{"formula": "surface reaction SiH₃CH₃_ad → SiH₂CH₃_ad + H_ad on Si-terminated MoSi₂(112) (tetragonal phase) in the presence of 8.1 coadsorbed Cl per nm²", "case": "in-plane cell area 1.24 nm²", "xc": "rev-vdW-DF2", "remark": "the layer has a lower arrangement that the search missed; the surface itself rearranges; the layer rearranges into a higher form than its reference, and a lower one may exist; may include a further rebuilding of the surface", "Si-H bond length in the transition state (breaking bond) [angstrom]": 2.06, "magnitude of the imaginary frequency at the transition state in the rigid-slab approximation [1/cm]": 477, "transition-state net Bader charge of the adsorbate [e]": -0.21, "ZPVE correction to the forward barrier height [eV]": -0.06}